{"formula": "NaPrS2", "sg": "R-3m, rhombohedral", "case": "(11-20) face, 4.1 Å thick film", "xc": "DFT-PBEsol", "γ_surf [J/m^2]": 0.70}
{"formula": "Cs2SrCdAs2", "sg": "P-4m2, tetragonal", "case": "radium-for-cesium substitution, substituted fraction x = 1/8", "xc": "PBEsol+SOC", "substitution energy E_sub [eV]": -0.04}